First-principles data

Al on Si's site next to B on Si's site in HfSiO4 in I41/amd (charge -1, spin 1/2, about Cs symmetry, nucleus: O with 1 Al at 1.73 Å and 2 Hf at 2.04 to 2.15 Å, 2.77 Å from the atom with the most spin, mean of 2 alike) was studied in r²SCAN on HSE06 geometries (remark: in a test radical the isotropic part was over 25% off the all-electron value), where its isotropic ¹⁷O hyperfine coupling a equals -3.94 MHz and its axial ¹⁷O hyperfine coupling b (A∥ = a + 2b) equals -5.03 MHz.
Within HSE06 ΔSCF on r²SCAN+rVV10 geometries, a surface Ga atom (bonded to 3 O, and to N of the adsorbate; level with the adsorbate-free surface's top heavy atom) beside reacted SiH3(NiPr2) (split into C6H16NSi (on Ga and O) and H (on Ga)) on bare β-Ga2O3(010) (coverage 0.73 per nm²) (remark: its lab check passed, but had no case like this; the surface is metastable, as it has a lower form; other products may be lower) is found to have a core-level Ga 2p3/2 binding-energy shift (relative to the substrate's own line) of 0.58 eV.
Within DD-r²SCAN, the Zn–Cd complex (Zn_Ga–Cd_Ga) in 3C-GaP (in its lowest form at each charge) (remark: not checked against measurements) is found to have a relaxation volume (charge -1, Fermi level at the valence band top) of 8.2 Å³, a relaxation volume (charge -1, Fermi level at the conduction band bottom) of 11.1 Å³, a slope of the formation energy with tensile biaxial strain in the (001) plane (charge -1, Fermi level at the valence band top, minimum over orientations) of -70 meV/%, a slope of the formation energy with tensile biaxial strain in the (001) plane (charge -1, Fermi level at the valence band top, maximum over orientations) of -19 meV/%, a slope of the formation energy with tensile strain under uniaxial stress along [110] (charge -1, Fermi level at the valence band top, minimum over orientations) of -46 meV/% and a slope of the formation energy with tensile strain under uniaxial stress along [110] (charge -1, Fermi level at the valence band top, maximum over orientations) of 28 meV/%.
Within PBE0-D3(BJ)//ωB97X-D3(BJ), an intermediate of the gas-phase protolysis W(NH2)3Cl3 + NH3 → W(NH2)4Cl2 + HCl (singlet, whose only reacting bonds are the old H-N and the new W-N) (remark: not checked against measurements) is found to have an enthalpy at 298 K relative to the separated reactants of -34.6 kJ/mol.
Within PBEsol on r²SCAN+rVV10 geometries, a shorted capacitor of wurtzite AlN (0001) between RhAl(110) electrodes (8 cation planes thick, CsCl-type RhAl strained to fit the film, abrupt single-domain model, polarized from bottom to top, with one N moved from the film's outermost layer into the electrode at the top interface, one per 83 Å², neutral cell) (remark: not checked against measurements; the electrode is strained by up to 6.4%) is found to have an energy to move that N into the electrode of 4.04 eV.
A Ga atom (bonded to 6 O; 3.73 Å from the defect) at an O vacancy holding one H (charge +1; as H on metal; the missing O was bonded to 2 In and 1 Ga; nearest metals Ga at 1.9 Å, In at 2.7 Å, Ga at 3.0 Å, Ga at 3.2 Å and In at 3.2 Å) in a-InGaO (In:Ga = 1:2) was studied in r²SCAN (remark: not checked against measurements; a learned potential made the glass; without the cell's charged background, about 0.2 eV higher per unit of positive charge; with the core hole its sign may differ), where its initial-state Ga 1s binding-energy shift (relative to its element's mean in the defect-free film) equals -0.24 eV and its initial-state Ga 1s binding-energy shift (relative to the same atom without the defect) equals -0.12 eV.
Within LAK on r²SCAN geometries, an O atom (bonded to 1 In and 3 Zn; to 4 Zn without the defect; 2.52 Å from the defect) at interstitial H (charge -1; as H on metal; nearest metals Zn at 1.7 Å, Zn at 1.7 Å, Zn at 1.9 Å, Zn at 3.1 Å and Zn at 3.2 Å) in amorphous In-Zn oxide (In:Zn = 1:5) (remark: such values missed their lab check; a learned potential made the glass; usually not the lowest form at this charge; the sign means little, as η is near 1) is found to have a quadrupole coupling C_Q of ¹⁷O of -3.42 MHz.
An O atom (of a hydroxyl; neighbours Ga at 1.84 Å (which has 4 O), Ga at 1.89 Å (5 O); H at 1.027 Å; 1.03 Å from the defect) at interstitial H (charge +1; as a hydroxyl; nearest metals Ga at 2.3 Å, Ga at 2.5 Å, In at 2.8 Å, Ga at 2.8 Å and In at 3.3 Å) in a-InGaO (In:Ga = 1:5) (1 eV broadening, energy scale calibrated to ZnO's measured peak) was studied in r²SCAN with a full core hole (remark: such values missed their lab check; a learned potential made the glass; includes a lasting rearrangement of the glass), where its onset of the O K-edge absorption (where the cross-section reaches 0.25 Mb) equals 533.40 eV, its centroid of the O K-edge absorption (over 528 to 548 eV) equals 539.95 eV, its peak energy of the O K-edge absorption (1st of 2 peaks) equals 535.8 eV and its peak energy of the O K-edge absorption (2nd of 2 peaks) equals 539.8 eV.
the reaction chd* → cyclo[CH2CHCHCHCHCH]* + H* on Ru(0001) precovered with 2.5 acac per nm² (1.59 nm² cell, acac: acetylacetonate, chd: 1,3-cyclohexadiene) was studied in optB88-vdW//rev-vdW-DF2 (remark: the same calculation in rev-vdW-DF2 missed its lab check on clean surfaces' barriers; any barrier to entering the layer is left out), where its energy of the transition state relative to the gas-phase reactant equals -1.38 eV.
Vacancy-assisted Bi migration in NiSi in Pnma (on Si's site, paired with a vacancy of Si, axes b < a < c) was studied in PBEsol on r²SCAN geometries (remark: not checked against measurements; activation energies built on it missed their lab check), where its migration barrier (along [010]) equals 1.58 eV, its upper bound on the migration barrier (in all three dimensions) equals 2.05 eV and its top of the highest hop in which the guest moves (above the lowest guest-vacancy pair) equals 0.54 eV.
Within LDA on r²SCAN+rVV10 geometries, ferroelectric orthorhombic (Pca2_1) Hf0.5Zr0.5O2(111) sandwiched between short-circuited Pt(111) electrodes (6 cation planes thick, ordered alloy, fcc Pt strained to fit the film, abrupt single-domain model, polarization counted from cubic fluorite, with 1 O removed for each outermost cation at its top interface, polarized away from the top interface) (remark: not checked against measurements; an electrode reconstructed in the reference capacitor) is found to have a shift of the top interface's electron barrier from the stoichiometric interface's of -0.68 eV.
Within r²SCAN, Co on the Si site at the Σ11 (113)[1-10] symmetric tilt grain boundary in fluorite NiSi2 (substituting for Si on the boundary plane, one solute atom per 0.72 nm²) (remark: not checked against measurements) is found to have a segregation energy from a substitutional site in bulk NiSi2 (negative if bound) of -0.36 eV.
Within r²SCAN+rVV10, HNMe2 adsorbed on fluorinated hexagonal La2O3(0001), with 15.0 F per nm² (coverage 0.83 per nm², intact) (remark: not checked against measurements; one of several forms of this termination; the surface is metastable, as it has a lower form) is found to have an adsorption energy (negative if bound) of -1.15 eV.
Within PBEsol on rescaled r²SCAN geometries, cleavage through a sheet of P on Si sites in the (111) plane of Si in Fd-3m (3.9 P per nm² or 1 per 2 primitive cells of the plane, neutral cell, cut between atomic planes 2.36 Å apart) (remark: not checked against measurements) is found to have a change in the rigid work of separation per P atom (from the pure crystal's) of -1.39 eV, a peak traction (in rigid separation, estimated at r2SCAN's peak opening) of 17.5 GPa and a relative change in the peak traction (from the pure crystal's, estimated at r2SCAN's peak opening) of -18.2 %.
Within HSE06, N_O near the SiO2/GaN polar-face interfaces (2.3 Å into the amorphous SiO2 from interface 1, the Ga face, (0001), of GaN against SiO2, at a site bonded to 2 Si, Fermi level at the VBM of GaN, against N2 molecules and O2 molecules) (remark: one site in one model; not checked against measurements) is found to have a formation energy (charge +1) of 4.96 eV, a formation energy (charge 0) of 5.27 eV and a formation energy (charge -1) of 7.22 eV.
An O atom (bonded to 1 In, 1 Ga and 1 Zn; to 2 In and 2 Zn without the defect; 2.69 Å from the defect) at an O vacancy (charge +2; the missing O was bonded to 1 Ga and 2 Zn; nearest metals Zn at 2.0 Å, Ga at 2.4 Å, Zn at 2.7 Å, Zn at 2.8 Å and Ga at 3.3 Å) in amorphous 2:1:3 indium-gallium-zinc oxide was studied in HSE06 on r²SCAN geometries (remark: such values missed their lab check; a learned potential made the glass; includes a lasting rearrangement of the glass), where its quadrupole coupling C_Q of ¹⁷O equals 4.50 MHz.